the elementary step AlH₂(CH₃)* → AlH₂* + CH₃* over Al/Cu-terminated η2-CuAl(001) with lattice axes ordered b < c < a was studied in RPBE//rev-vdW-DF2, where its forward barrier Ea,fwd, referenced to the adsorbed reactant equals 0.96 eV and its TS energy vs. gas-phase reactant equals -0.76 eV. Within DD-r2SCAN, a titanium substitutional on lanthanum (Ti(La)) in A-type lanthanum oxide (net spin 1 μB at charge 0 and 0 μB at charge -1, in a metastable form at charge 0) (remark: the spin is unsure; a lower electronic state was found) is found to have a mass-weighted lattice relaxation ΔQ between the 0 and -1 charge states of 7.01 amu^½ Å and a maximum ionic displacement between the 0 and -1 charge states of 0.68 Å. SiH₂I₂* → SiH₂I* + I* on Si-terminated C54-TiSi₂(111) with 15.4 F/nm² preadsorbed (1.36 nm² cell) was studied in harmonic transition-state theory on rev-vdW-DF2 (remark: this method missed its lab check on clean surfaces' barriers; the layer has a lower arrangement that the search missed; the surface itself rearranges; counts from the reactant's rearranged layer; the top may be too high, as its layer is in a higher form than the reactant's; may include a further rebuilding of the surface), where its log10 γ (reaction probability per gas-phase collision with the surface, no blocking by the layer, 300 °C) equals -22.3. the gas-phase dissociative ionization e⁻ + TiCl3(dmae) → TiCl2(dmae)⁺ + Cl + 2 e⁻ (dmae: 2-dimethylaminoethoxo) was studied in B2GP-PLYP-D3(BJ)//ωB97X-D3(BJ) (remark: not checked against measurements), where its thermodynamic threshold energy at 0 K equals 10.15 eV. Within transition-state theory on rev-vdW-DF2//r2SCAN+rVV10, the reaction O-GaMe2* + tBuOH → O-GaMe(OtBu)* + CH4 (co-reactant's ligand exchange; following O-H* + GaMe3 → O-GaMe2* + CH4; the grafted Ga is bonded to one O and one OH of the surface) on (101)-oriented alpha-cristobalite SiO₂ with a silanol number of 4.9 OH/nm2 (all single silanols) (1.63 nm² cell) (remark: r2SCAN+rVV10 missed its lab check on barriers) is found to have a log10(kf/s⁻¹) at 100 °C starting from the adsorbed pre-reaction complex of -0.3, a log10(kf/s⁻¹) at 200 °C starting from the adsorbed pre-reaction complex of 2.4, a log10(kf/s⁻¹) at 300 °C starting from the adsorbed pre-reaction complex of 4.2 and a log10(kf/s⁻¹) at 400 °C starting from the adsorbed pre-reaction complex of 5.5. A gold substitutional on titanium (Au(Ti)) in tetragonal strontium titanate (I4/mcm, #140) (charge -2, spin 1/2, about C1 symmetry, nucleus: Ti with 6 O at 1.84 to 2.07 Å, 3.87 Å from the atom with the most spin) was studied in HSE (remark: hardly checked against measurements for such a metal; this charge is never the stable one; some of the distortion may be the host's own), where its principal titanium-47 hyperfine parameter closest to zero equals -4.48 MHz, its principal value of A(⁴⁷Ti) with the second-largest magnitude equals -4.89 MHz, its largest-magnitude principal value of the ⁴⁷Ti hyperfine tensor equals -8.33 MHz and its a_iso^core(⁴⁷Ti) equals 1.70 MHz. Within r2SCAN+rVV10 on rev-vdW-DF2 geometries, an ordered monolayer of the sulfonic acid C12H26O3S (R-SO3H → RSO3* + H*, R = dodecyl, H* on a surface anion) on bare rutile TiO₂(110) (2.61 molecules per nm², 1 per cell) (remark: not checked against measurements; sensitive to the slab's thickness) is found to have a reaction energy per molecule relative to the uncoated surface and gas-phase molecules (negative = favorable) of -3.32 eV. The reaction I* + H* → HI(g) (recombinative desorption) at two neighbouring top atoms (Ge-I and Sn-H) on Ge(111) surface with its remaining dangling bonds terminated by H (1.25 nm² cell) was studied in r2SCAN+rVV10 (remark: this method missed its lab check on barriers; no saddle was found), where its activation energy barrier (Ea) equals 2.30 eV. Within HSE06 ΔSCF on r2SCAN+rVV10 geometries, a Sn atom (in C5H14NOSn; bonded to O, C and N, and to 2 O of the surface) of the adsorbed product of the step O-Sn(iPr)(NMe2)2* + H2O → O-Sn(iPr)(NMe2)(OH)* + HNMe2 (earlier: Sn(iPr)(NMe2)3 binds at O-H and loses NMe2 as HNMe2) on hydroxylated (0001) slab of wurtzite ZnO (bridging OH: 5.6 nm⁻²) (coverage 0.92 per nm²) (remark: not checked against measurements; the slab has an unscreened polarization field; the product may have lower forms) is found to have a core-level Sn 3d5/2 binding-energy shift (relative to Sn bonded to 3 N and C in gaseous Sn(iPr)(NMe2)3) of -2.02 eV. a near-interface Si dangling bond backed by three O, SiO₂ on Si₀.₅Ge₀.₅(001) strained to Si (3.6 Å into the amorphous SiO2 from interface 2, total charge 0, reaction: Si-H + HF → Si-F + H2) was studied in r²SCAN (remark: one path at one site in one model; not checked against measurements), where its ΔETS relative to a lone neutral passivated DB and HF gas equals 1.15 eV, its energy of the reaction end point, taking the isolated charge-neutral passivated site plus HF(g) as zero equals -1.49 eV and its ΔE_rxn (separated reactants → separated products) equals -1.48 eV. Within B3LYP-D4/C-PCM with no outer waters, the aqueous species [Ti(NH₃)(H₂O)₆]^4+ (capped trigonal prismatic, singlet) is found to have a maximum harmonic frequency ω_max of 3763 1/cm. The titanium-lithium pair (Ti(Mg)–Li(Mg)) in magnesium oxide (Fm-3m, #225) (in its lowest form at each charge) was studied in HSE (remark: the supercell may bias an open shell's anisotropy; not checked against measurements), where its ε(0/-1) − E_VBM at ΔV/V = -1.5% (hydrostatic) equals 5.454 eV, its ε(0/-1) − E_VBM at ΔV/V = +1.5% (hydrostatic) equals 5.353 eV, its (0/-1) transition level above the valence band maximum under -2% biaxial (001) in-plane strain, for the lowest-energy orientation equals 5.434 eV, its (0/-1) transition level above the valence band maximum under +2% biaxial (001) in-plane strain, for the lowest-energy orientation equals 5.311 eV, its defect level E(0/-1) − Ev in the most stable orientation, uniaxially stressed along [110] to -1% strain equals 5.387 eV and its defect level E(0/-1) − Ev in the most stable orientation, uniaxially stressed along [110] to +1% strain equals 5.340 eV.